Calculated properties

compound & symmetry & method & remark & Fermi surface area summed over both spins [Å⁻²] & mean Fermi velocity [×10⁵ m/s] & density of states at the Fermi level [states/(eV atom)] \\
\hline
LiRhIn$_2$ & Fm-3m & RPBE & not checked against measurements & 31.3 & 8.97 & 0.397 \\
titanium silicon carbide & P6$_3$/mmc & TASK & not checked against measurements & 20.6 & 5.94 & 0.350 \\
Mo$_3$B$_2$ & P4/mbm & TASK & not checked against measurements & 34.7 & 6.32 & 0.438 \\
YRh$_2$Si$_2$ & I4/mmm & TASK & not checked against measurements & 20.2 & 6.14 & 0.459 \\
Mg$_2$Rh & I4/mmm & TASK & not checked against measurements & 23.6 & 8.93 & 0.286 \\
fcc calcium & Fm-3m & LAK & not checked against measurements & 21.6 & 5.89 & 1.16 \\
MgZn2-type Cu$_2$Cd & - & r²SCAN + spin-orbit coupling & not checked against measurements & 32.1 & 9.45 & 0.338 \\
AlB2-type scandium diboride & - & TASK & not checked against measurements & 27.9 & 7.28 & 0.249 \\
Cu$_2$As & P4/nmm & LAK & not checked against measurements & 29.0 & 8.43 & 0.313 \\
MgAg$_2$In & Fm-3m & LAK & not checked against measurements; the lattice has imaginary phonons at 295 K in one or more functionals & 24.9 & 14.8 & 0.198 \\
LaPd & Cmcm & RPBE & not checked against measurements & 23.6 & 5.40 & 0.745 \\
TiCr2 & Fd-3m & TASK & not checked against measurements & 22.2 & 5.05 & 0.399 \\